{"compound": "OSG (SiCOH) with a Si-CH2-Si to Si-O-Si ratio of 1:3 (Si32C16O48H32 cell)", "system": "one CO molecule, site of lowest insertion energy in one supercell, nearest atom of the unperturbed glass 2.8 Å from its center, tightest contact O–H 2.82 Å", "method": "r²SCAN+rVV10", "remark": "not checked against measurements; the glass is a bond-switching model", "gas insertion energy E_ins (w.r.t. the free gas, negative for binding) [eV]": -0.27, "ZPE correction to E_sol [eV]": 0.02}
{"compound": "Al1 C1 Ti2", "space_group": "P63/mmc, #194", "system": "Ru atom occupying a C lattice site", "method": "PBEsol on r²SCAN geometries", "remark": "not checked against measurements", "dissolution energy of Ru with bulk Ru and diamond as reference states [eV]": 5.71}
{"compound": "TiAl3", "space_group": "I4/mmm", "system": "Ag on Ti's site", "method": "PBEsol on r²SCAN geometries", "remark": "not checked against measurements", "solution energy of Ag relative to bulk Ag and bulk Ti [eV]": 1.96}
{"compound": "single interstitial Mo atom in a-La2O3", "system": "q = +4, midgap Fermi level, mean over the most stable site in each supercell", "method": "r²SCAN+rVV10 on r²SCAN geometries", "remark": "not checked against measurements; a learned potential made the glass; the glass settled further in some cells", "solution energy with bulk molybdenum as the reference state [eV]": -0.31, "E_sol (ref. free Mo atom) [eV]": -6.30}
{"compound": "interstitial Pb solute atom in hydrogenated amorphous silicon carbonitride SiCN:H (39% H)", "system": "q = +1, midgap Fermi level, mean over the most stable site in each supercell", "method": "r²SCAN+rVV10 on r²SCAN geometries", "remark": "not checked against measurements; the glass is a bond-switching model; charge or spin leaves the guest in some cells", "solution energy with bulk lead as the reference state [eV]": 2.16, "E_sol (ref. free Pb atom) [eV]": -0.94}
{"compound": "an extra Y atom in amorphous InGaZnO4", "system": "charge +3, Fermi level at mid-gap, mean over cells' lowest sites", "method": "PBEsol on r²SCAN geometries", "remark": "not checked against measurements; a learned potential made the glass", "solution energy with bulk yttrium as the reference state [eV]": -8.27, "E_sol (ref. free Y atom) [eV]": -12.88}
{"compound": "amorphous sp²-bonded BN", "system": "one H2 molecule, at one cell's lowest site, centred 2.85 Å from the nearest atom of the undisturbed glass, closest contact H to B 2.69 Å", "method": "r²SCAN on r²SCAN+rVV10 geometries", "remark": "not checked against measurements; the glass is a bond-switching model; for the intact gas, which may also react with the glass", "gas insertion energy E_ins (w.r.t. the free gas, negative for binding) [eV]": -0.05}
{"compound": "Al1 Ru1", "space_group": "Pm-3m, #221", "system": "Ti atom occupying a Ru lattice site, chemical potentials bounded by the elemental phases or spontaneous vacancy formation, competing compounds not considered", "method": "r²SCAN", "remark": "not checked against measurements", "heat of solution of bulk titanium at the Ru-rich limit [eV]": -0.04, "heat of solution of bulk titanium at the Al-rich limit [eV]": -1.46}
{"compound": "an extra Na atom in amorphous Al2SiO5", "system": "charge +1, Fermi level at mid-gap, mean over cells' lowest sites", "method": "HSE06 on r²SCAN geometries", "remark": "not checked against measurements; a learned potential made the glass", "E_sol (ref. free Na atom) [eV]": -3.52}
{"compound": "amorphous carbon-doped silicon oxide (SiCOH) with a methyl/Si molar ratio of unity (represented by Si22C22O33H66)", "system": "one HF molecule, site of lowest insertion energy in one supercell, nearest atom of the unperturbed glass 2 Å from its center, tightest contact H–O 1.60 Å", "method": "r²SCAN on r²SCAN+rVV10 geometries", "remark": "not checked against measurements; the glass is a bond-switching model", "gas insertion energy E_ins (w.r.t. the free gas, negative for binding) [eV]": -0.44}
{"compound": "Ru1 Si1", "space_group": "Pm-3m, #221", "system": "O at an interstitial site, most stable configuration, O chemical potential from H2O (reactant) and H2 (product)", "method": "PBEsol on rescaled r²SCAN geometries", "remark": "not checked against measurements", "heat of solution without zero-point correction [eV]": 4.25, "dissolution energy with r2SCAN zero-point correction [eV]": 4.05}
{"compound": "single interstitial Ga atom in a-Si2N2O", "system": "q = 0, ensemble mean over amorphous models, lowest-energy site in each", "method": "DD-PBE0 on r²SCAN geometries", "remark": "not checked against measurements; a learned potential made the glass; the guest binds to a flaw of the glass in some cells; an electronic state is unsure", "E_sol (ref. free Ga atom) [eV]": -1.14}